Ru at the Σ11 (332)[1-10] symmetric tilt grain boundary in bcc Mo (substituting for Mo 3.8 Å from the boundary plane, one solute atom per 0.93 nm²) was studied in DFT-r2SCAN (remark: this method missed its lab check), where its solute segregation energy, referenced to a substitutional site in bulk Mo (negative values favour segregation) equals -0.22 eV.